compound & space group & system & functional & remark & result & experimental value \\
\hline
intermetallic NiPtAl$_{6}$ & P$\bar{6}$m2, No. 187 & - & PBE & - & average DOS within approximately ±0.2 eV of the Fermi level 0.486 states/eV per atom & - \\
GeC & P6$_{3}$/mmc, No. 194 & - & vdW-DF-cx & - & average DOS within approximately ±0.2 eV of the Fermi level 0.252 states/eV per atom; mean Fermi speed 6.558 10⁵ m/s & - \\
TiTaO4 & Cmmm & - & optB88-vdW & - & average DOS within approximately ±0.2 eV of the Fermi level 0.524 states/eV per atom; spin polarisation near the Fermi level 44.89 %; maximum site-projected spin moment 0.428 Bohr magnetons & - \\
intermetallic NbW & Cmmm, No. 65 & - & rSCAN & - & average DOS within approximately ±0.2 eV of the Fermi level 0.605 states/eV per atom; mean Fermi speed 7.710 10⁵ m/s & - \\
CuBiOTe & P4/nmm, No. 129 & - & WC & doubtful & average DOS within approximately ±0.2 eV of the Fermi level 0.103 states/eV per atom & - \\
Ni3Cu2Al5 & P4/mmm & -3% uniaxial strain along [110] & PBE & doubtful: the k-mesh, or the interpolation on it, may be too coarse & average DOS within approximately ±0.2 eV of the Fermi level 0.275 states/eV per atom & - \\
TaNbN & Cm & +0.8% biaxial strain in the (001) plane & PBEsol & - & average DOS within approximately ±0.2 eV of the Fermi level 0.379 states/eV per atom; strain energy 2.094 meV per atom; average of the two in-plane principal stresses (tension taken as positive) 3.427 GPa & - \\
tungsten rhenium oxide WReO$_{6}$ & P4/mmm, No. 123 & +3.6% shear strain between [001] and [100] & PBEsol & - & average DOS within approximately ±0.2 eV of the Fermi level 0.170 states/eV per atom & - \\
HfNb2N3 & P-3m1 & - & PBEsol & - & average DOS within approximately ±0.2 eV of the Fermi level 0.423 states/eV per atom & - \\
AuCd & Pm-3m & on the lattice of AuZn & PBE & - & average DOS within approximately ±0.2 eV of the Fermi level 0.222 states/eV per atom; mean Fermi speed 15.64 10⁵ m/s; c$_{11}$ 245.0 GPa; c$_{12}$ 245.7 GPa; c$_{44}$ 106.0 GPa & unstrained AuCd (bcc, ordered, Pm-3m): C11 90.3 GPa (single crystal), C12 82.9 GPa (single crystal), C44 43.9 GPa (single crystal) \\
cobalt nickel silicide CoNiSi$_{2}$ & P2$_{1}$, No. 4 & -2.4% uniaxial strain along [100] & PBEsol & - & average DOS within approximately ±0.2 eV of the Fermi level 0.393 states/eV per atom; strain energy 5.141 meV per atom; applied uniaxial stress (σ > 0 for tension) -6.508 GPa & - \\
intermetallic PtCu$_{2}$ & P$\bar{3}$m1, No. 164 & on the lattice of PtNi2 & PBEsol & - & average DOS within approximately ±0.2 eV of the Fermi level 0.331 states/eV per atom; mean Fermi speed 8.702 10⁵ m/s; intraband plasma frequency ω$_{p}$ (isotropic average) 7.449 eV; intraband plasma frequency ω$_{p}$ (E ∥ ab) 7.878 eV; free-carrier plasma energy in the c direction 6.505 eV; directionally averaged resistivity–mean free path product 7.905 10⁻¹⁶ Ω m² & - \\
intermetallic PdNiZn$_{2}$ & Pmmm, No. 47 & +3.6% shear strain between [100] and [001] & optB88-vdW & - & average DOS within approximately ±0.2 eV of the Fermi level 0.281 states/eV per atom; mean Fermi speed 7.897 10⁵ m/s; strain energy 2.552 meV per atom; σ$_{shear}$ 1.804 GPa & - \\
vanadium molybdenum selenide VMoSe$_{5}$ & I4mm, No. 107 & - & revTPSS & - & average DOS within approximately ±0.2 eV of the Fermi level 0.654 states/eV per atom & - \\
RuCoNi2Al4 & R-3m & +1.6% biaxial strain in the (0001) plane & r2SCAN & - & average DOS within approximately ±0.2 eV of the Fermi level 0.234 states/eV per atom; spin polarisation near the Fermi level 26.31 %; maximum site-projected spin moment 1.274 Bohr magnetons & - \\
lithium copper fluoride LiCuF$_{2}$ & P4/mmm, No. 123 & - & PBE & doubtful & average DOS within approximately ±0.2 eV of the Fermi level 0.165 states/eV per atom & - \\
intermetallic NiTi & R$\bar{3}$m, No. 166 & - & PBEsol & - & average DOS within approximately ±0.2 eV of the Fermi level 1.215 states/eV per atom; mean Fermi speed 2.516 10⁵ m/s & - \\
MgGePBi & R3m, No. 160 & - & PBE+D3(BJ) & doubtful & average DOS within approximately ±0.2 eV of the Fermi level 0.366 states/eV per atom & - \\
Sn$_{2}$Ge$_{3}$Si$_{3}$ & Cm, No. 8 & - & r2SCAN & - & average DOS within approximately ±0.2 eV of the Fermi level 0.019 states/eV per atom & - \\
intermetallic Ni$_{4}$PdCuSn$_{2}$ & R$\bar{3}$m, No. 166 & - & LDA (VWN) & - & average DOS within approximately ±0.2 eV of the Fermi level 0.549 states/eV per atom & - \\
tantalum indium sulfide TaInS$_{2}$ & P$\bar{6}$m2, No. 187 & +1% uniaxial strain along [1-100] & r2SCAN+SOC & - & average DOS within approximately ±0.2 eV of the Fermi level 0.304 states/eV per atom; mean Fermi speed 5.324 10⁵ m/s & - \\
HfSi4C3Ge2 & R3m & - & TPSS & - & average DOS within approximately ±0.2 eV of the Fermi level 0.274 states/eV per atom & - \\
intermetallic VZn$_{3}$ & Pm$\bar{3}$m, No. 221 & -4.5% biaxial strain in the (001) plane & LDA & - & average DOS within approximately ±0.2 eV of the Fermi level 0.447 states/eV per atom; mean Fermi speed 3.823 10⁵ m/s; strain energy 45.33 meV per atom; average of the two in-plane principal stresses (tension taken as positive) -13.72 GPa & - \\
zirconium nitride ZrN & P$\bar{6}$m2, No. 187 & - & PBE & - & average DOS within approximately ±0.2 eV of the Fermi level 0.755 states/eV per atom; mean Fermi speed 3.148 10⁵ m/s; E − E$_{rocksalt}$ 390.6 meV per atom & - \\